SCAN+rVV10 predicts that the neutral point defect V_P (site 1 of 3) in monoclinic Ga4Al2P3Sb3 (space group Pm) (24-site supercell, all Δμ = 0 relative to the elemental phases) (remark: doubtful: it includes the strain energy of another functional's geometry) has a defect formation energy of 3.2 eV.
hybrid DFT (HSE06) gives the (100) surface of La2Au2Ga (space group P4/mbm) (7.9 Å film) a calculated energy gap of 0.0 eV.
rSCAN predicts that cubic FeO (space group Fm-3m) has a net magnetic moment μ of 2.0 μB/atom.
LAK gives the (100) surface of Bi2Te2Se (space group P21/m) (12.3 Å film) a calculated minimum direct band gap of 0.743 eV. Experiment gives bulk Bi2Te2Se (R-3m) a band gap of 0.3 eV.